Simulation summary

crystal  space group  system  method  remark  result
HfO₂  Pca2₁  zirconium–yttrium defect pair (ZrHf–YHf), charge 0, spin 1/2, about C1 symmetry, nucleus: O with 3 Hf at 2.13 to 2.25 Å and 1 O at 2.35 Å, with the most spin  DFT-HSE06  the electron may be partly the host's own  isotropic ¹⁷O HFCC -53.6 MHz; anisotropic ¹⁷O hyperfine coupling constant b (A∥ = a + 2b) -92.5 MHz; e²qQ/h for ¹⁷O -9.22 MHz; η 0.07; atomic spin population (Voronoi partitioning) 0.585 electrons; s-orbital spin population in the atom's PAW sphere 0.011 electrons
theta-Al₂O₃  -  hydrogen–vacancy defect pair (Hᵢ–V_Al), charge -1, spin 1/2, on the Al site with 4 O at a mean 1.77 Å, about Cs symmetry, nucleus: O with 4 Al at 1.80 to 2.02 Å, 2.61 Å from the atom with the most spin, mean of 2 alike  PBEsol on HSE06 geometries  -  isotropic ¹⁷O HFCC -4.95 MHz; anisotropic ¹⁷O hyperfine coupling constant b (A∥ = a + 2b) -7.13 MHz; e²qQ/h for ¹⁷O -0.90 MHz; atomic spin population (Voronoi partitioning) 0.041 electrons